formula, symmetry, method, modulus of elasticity in shear [GPa], Young's modulus of elasticity [GPa]
V3Mo2B6 (vanadium molybdenum boride), "Cmmm, no. 65", r2SCAN, 236, 564